Calculated properties

detailed balance with unit sticking on r2SCAN+rVV10//rev-vdW-DF2 run on Ru(C6H6)(chd) adsorbed on Ru(10-11), chd: 1,3-cyclohexadiene (remark: the same calculation in rev-vdW-DF2 missed its lab check on binding energies) finished: lg(k_des/s⁻¹) at T = 200 °C = -6.7, lg(k_des/s⁻¹) at T = 300 °C = -2.4, lg(k_des/s⁻¹) at T = 400 °C = 0.6
LAK on r2SCAN geometries run on amorphous InGaZnO4 (cooled at 270 K/ps), O atom (bonded to 3 In and 1 Ga at 1.90 to 2.46 Å), defect-free, quenched sample 6 (remark: such values missed their lab check; a learned potential made the glass) finished: ¹⁷O quadrupolar coupling constant C_Q = 2.11 MHz
r2SCAN + defect scattering theory run on VSi₂ (space group No. 180), off-center F on the V site (remark: not checked against measurements; only the initial slope, as a whole at.% may add far less; another form has nearly the same energy) finished: isotropic average of the dilute-limit defect resistivity per at.% = 78.7 μΩ cm per at.%, dilute-limit defect resistivity per at.% for current along a = 95.2 μΩ cm per at.%, c-axis residual resistivity per atomic percent in the dilute limit = 45.6 μΩ cm per at.%
transition-state theory on HSE06-D3(BJ)//r2SCAN+rVV10 run on amorphous HfO2 with 6.7 OH per nm², HfCl4 adsorbed on a full inhibitor layer of aniline (bound by aniline + OH* → C6H6N* + H2O; 4.2 per nm²), less one molecule per cell,, 1.19 nm² cell (remark: not checked against measurements; it binds more strongly between the inhibitors; one patch of a glass that a learned potential made; rates may be too high at low temperature; with estimated vibrations) finished: Arrhenius desorption activation energy of the intact molecule at 250 °C = 0.87 eV, log10 of the first-order rate constant for molecular desorption in s⁻¹ at 150 °C = 8.3, log10 of the first-order rate constant for molecular desorption in s⁻¹ at 250 °C = 10.2, log10 of the first-order rate constant for molecular desorption in s⁻¹ at 350 °C = 11.6
harmonic transition-state theory on r2SCAN+rVV10//rev-vdW-DF2 run on CHNH(ads) → CH(ads) + NH(ads) on Ir(111) (remark: the same calculation in rev-vdW-DF2 missed its lab check on barriers) finished: log10 kf(200 °C) in s⁻¹ = -1.5, log10 kf(300 °C) in s⁻¹ = 1.0, log10 kf(400 °C) in s⁻¹ = 2.8, lg(k_rev/s⁻¹) at 300 °C, site-normalised, unit coverages = -5.4
rev-vdW-DF2 run on the reaction MoH(CO)2* → MoH(CO)* + CO* on Mo(110) (remark: this method missed its lab check) finished: energy barrier for the surface reaction from the adsorbed initial state = 0.49 eV
r2SCAN run on wz-GaN with a cation-site Lu concentration of 33.3%, film orientation (0001), -2% biaxial strain, Ga₃₂Lu₁₆N₄₈ simulation cell, one quasi-random structure (remark: not checked against measurements) finished: kt2 (electromechanical coupling) = 4.0 %
PBEsol + transition-state theory with r2SCAN vibrations run on Mo₅Si₃ (space group No. 140), V_Si (remark: the same calculation in r2SCAN missed its lab check on diffusion in compounds) finished: log10 Dd ∥ c (defect diffusivity in cm²/s, T = 300 °C) = -10.4
ωB97M-V/SMD//B3LYP-D4 with 12 explicit outer waters run on aqueous [Ru(C4H4NO2)(H2O)5]²⁺, octahedral, doublet, ligand bound by 1 amide N; ligand, in any protonation state: succinimidate finished: net intrinsic atomic orbital charge of the outer-sphere water molecules = 0.65 e
HSE06 ΔSCF on r2SCAN+rVV10 geometries run on OH-terminated α-cristobalite SiO₂(101) bearing 4.9 single Si–OH groups per square nanometer, Mo atom (in Cl3HMoS; bonded to 3 Cl and S, and to O of the surface) of the adsorbed product of the step O-MoCl4* + H2S → O-MoCl3(SH)* + HCl (earlier: MoCl5 binds at O-H and loses Cl as HCl), surface coverage 0.61 nm⁻² (remark: its lab check passed, but had no case like this; its calibration, in a metal, may not carry over; the product may have lower forms; less sure, as electrons probably drifted into a level that the hole pulls down; about the mean of a spin-split line; functionals disagree widely; less sure for a transition metal in a compound) finished: Mo 3d5/2 XPS binding energy referred to the vacuum level of the surface before adsorption and calibrated to a single measured peak = 238.86 eV
LAK on r2SCAN geometries run on a-In–Ga–Zn–O with cation ratio In:Ga:Zn = 4:2:3, In atom (bonded to 4 O at 2.03 to 2.07 Å), quenched sample no. 6, free of defects (remark: such values missed their lab check, which had only other elements; a learned potential made the glass) finished: C_Q(¹¹⁵In) = 51 MHz
r2SCAN ΔSCF run on a-In–Ga–Zn–O with cation ratio In:Ga:Zn = 1:1:2, O atom (neighbours Ga at 1.88 Å (which has 4 O), Zn at 1.96 Å (3 O), Zn at 2.06 Å (4 O), Zn at 2.17 Å (4 O); 2.98 Å from the defect) at an O vacancy holding one H (charge -1; as H on metal; the missing O was bonded to 1 In, 1 Ga and 2 Zn; nearest metals Zn at 2.0 Å, Ga at 2.0 Å, In at 2.1 Å, Zn at 2.3 Å and Zn at 3.4 Å) (remark: not checked against measurements; a learned potential made the glass; it may ionize in a larger cell; metals trap two of the electrons, and in HSE06 such forms are almost never as stable as charge +1; without the cell's charged background, about 0.2 eV higher per unit of positive charge) finished: ΔEB(O 1s) with respect to the pristine-film O average = 0.68 eV
optB88-vdW//rev-vdW-DF2 run on CH₃C(CH₃)NC(CH₃)N on Al/Ni-terminated NiAl(110) (remark: the same calculation in rev-vdW-DF2 missed its lab check) finished: formation energy referenced to gas-phase CH₄, NH₃ and H₂ = 4.27 eV
DD-PBE0 run on V_O defect in amorphous In-Ga-Zn oxide, In/Ga/Zn = 2/1/2 (remark: a learned potential made the glass; not checked against measurements; leaves out sites that trap nothing; some of its traps are shallow in r2SCAN, and may ionise in a larger cell) finished: site-to-site standard deviation of the +2/0 thermodynamic transition level = 0.40 eV, site-to-site standard deviation of the +2/0 thermodynamic transition level, allowing any energy-lowering hop in each charge state = 0.40 eV, σ_sites of the +2/0 transition level, both charges at a single site = 0.30 eV
ωB97M-V//ωB97X-D3(BJ) run on gaseous BH(NH2)2, name: diaminoborane finished: IP_vert = 9.44 eV
HSE06 ΔSCF on r2SCAN+rVV10 geometries run on (-111)-oriented monoclinic ZrO₂ after surface hydroxylation (4.5 × 10¹⁴ OH/cm² in bridging sites), F atom (in ClF; bonded to Cl) of reacted ClF3 (split into ClF (on O) and 2 × F (on Zr)), surface coverage 0.75 nm⁻² (remark: not checked against measurements; other products may be lower) finished: ΔBE(F 1s) relative to the site-averaged value for F bonded to Cl in gas-phase ClF₃ = -5.17 eV